Task: estimate the DFT-r2SCAN result for monoclinic HfSi₂N₄ (C2/c).
Answer: formation energy -1.35 eV per atom